In2Pt8P (Cmmm), Sn(In), 1 of 6 replaced by r2SCAN+D3(BJ)-ATM -> density of states within about 0.4 eV of the Fermi level 0.385 states/eV per atom
NiCa6As2 (P-62m), neutral Ni(As), 27-atom simulation cell by DFT-PBEsol -> density of states within about 0.4 eV of the Fermi level 0.540 states/eV per atom